First-principles data

crystal; system; theory; net spin on all the Na atoms [electrons]; net spin on all the O atoms [electrons]; net spin on all the Zn atoms [electrons]
O1 Zn1; Na–Na complex (Na_{Zn}–Na_{Zn}), -1 charge state, S = 1/2, symmetry close to Cs; DD-PBE0 on HSE06 geometries; 0.01; 0.98; 0.01